Y2Ir4CuP3 [P-4m2, No. 115] by r2SCAN → a 4.042 angstrom, unit cell dimension c 9.799 angstrom
MgCd2ZnSe4 [P3m1, No. 156], (11-20)-oriented surface, 4.2-Å-thick slab by HSE06 → calculated min. direct gap 3.360 eV
V7Ru [I4/mmm], (100) surface, 10.5 Å film by HSE12 (remark: doubtful: it includes the strain energy of another functional's geometry) → surface energy σ 2.98 J m⁻²
ZrSnTe4 [Cmc21, No. 36] by r2SCAN+rVV10 → density 6.202 g/cc, mean distance to the closest neighbouring atom 2.836 angstrom, a 4.080 angstrom, unit-cell parameter b 16.48 angstrom, unit cell dimension c 11.47 angstrom, average distance from Zr to its 8 nearest neighbors 3.017 angstrom
Ta6WMo5 [C2/m], V substituting for Mo (site 3 of 3), 1 in 10 by PET-OMat-S (machine-learned potential) → substitution energy E_sub 0.41 eV
Pb3SnSSe3 [Pmm2, No. 25] by HSE06 → calculated maximum gap around the Fermi energy 0.381 eV, calculated E_gap (HOMO-LUMO) 0.381 eV
MgTe [P42/mnm, No. 136] by SG4 → calculated maximum gap around the Fermi energy 2.365 eV, calculated E_gap (HOMO-LUMO) 2.365 eV [experiment: MgTe (phase not stated): band gap = 3.5 eV (approximate)]
CaY2Ru, (110) film, about 10 Å thick (on the ordered crystal's own axes), with Mg for the outermost Ca by PBEsol → mean distance to the closest neighbouring atom 2.887 angstrom, separation of the outermost nuclei along the surface normal 7.251 angstrom, substituent–host NN distance in the slab 3.227 angstrom